First-principles data

cubic Ce₃Ga (Pm3̄m, #221), under 1 GPa by DFT-LDA → frequency of the lowest Γ-point optical mode (negative values denote imaginary frequencies) 40.52 cm⁻¹